Ba4RuCuZn2 (P-6m2) was studied in r2SCAN+rVV10, where its average Bader charge of Ba equals 0.76 e, its average Bader charge of Ru equals -1.23 e, its average Bader charge of Cu equals -0.82 e and its average Bader charge of Zn equals -0.50 e. Rb3Tl3CrCl8 (C2/m) was studied in r2SCAN+U+rVV10, where its average on-site plus induced spin moment μ_s per Cr equals 4 μB. DyRh2B2C (I4/mmm) was studied in r2SCAN, where its C 2p orbital occupancy per atom equals 3.4 and its carbon 2p band centre (filled states only, Fermi level at zero) equals -4.33 eV. Within r2SCAN, Pd8Al2Sn (C2/m) is found to have a real part ε_1 of the complex permittivity for 633 nm light of -6.9 and an Im(ε) at 633 nm of 16. Cu3VSeS3 (R3m) was studied in r2SCAN shifted to the HSE06 gap, where its n_⊥c (λ = 589 nm) equals 3.12 and its refractive index along the c axis at 589 nm equals 3.18. GdAgW2O8 (C2/m) was studied in r2SCAN, where its electron effective mass m_n* (density of states) equals 2.8 m_e, its electron effective density of states (Nc) at room temperature equals 1.2e+20 per cm³, its ΔE to next CB (same spin) equals 0.18 eV, its separation between the spin-up and spin-down conduction band minima equals 0.03 eV, its valence-band hole effective mass equals 3.4 m_e and its m*_DOS,h equals 6.3 m_e. ammonium azide (Pmna) was studied in r2SCAN+rVV10, where its N–H nearest-neighbor distance equals 1.03 Å and its NN N–N separation equals 1.17 Å. Ta3Rh2Ir (P4/mmm) was studied in r2SCAN, where its unscreened Drude plasma energy equals 7.22 eV, its minimum unscreened plasma energy over polarizations equals 6.97 eV, its solar absorptance of an opaque sample equals 37 %, its visible light transmittance of a 10 nm film equals 17 %, its spectral extent of optical hyperbolicity equals 0.00 eV and its ⟨ε_2^inter⟩ (800–2500 nm) equals 18. Within r2SCAN+rVV10, La4Zn3Bi8 (I-42m) is found to have an electric field gradient (EFG) V_zz at lanthanum nuclei of -1.71 ×10²¹ V/m², a quadrupole asymmetry parameter for lanthanum of 0.79, a La NQCC (absolute value) of 8.54 MHz and a position of the highest-frequency peak in the lanthanum NQR spectrum of 1.71 MHz. Hf2Co2Ir2ZnIn (P-4m2) was studied in r2SCAN (remark: metallic, and in good metals electrons carry most of the heat), where its B/G ratio equals 2.46, its speed of longitudinal sound waves equals 4.50 km/s, its transverse speed of sound equals 2.31 km/s, its average speed of sound equals 2.59 km/s, its T_D equals 309 K and its minimum lattice thermal conductivity equals 0.82 W m⁻¹ K⁻¹. C7H7NO2 (P21) was studied in r2SCAN+rVV10, where its N 2p orbital occupancy per atom equals 3.6 and its N 2p-band center vs. VBM (occupied states) equals -3.59 eV. Within r2SCAN, Sc4PtAg3 (P4/mmm) is found to have a C11 of 138 GPa, a C12 of 84.2 GPa, a C13 of 83.5 GPa, a C33 of 127 GPa, a C44 of 48.0 GPa and a C66 of 44.3 GPa.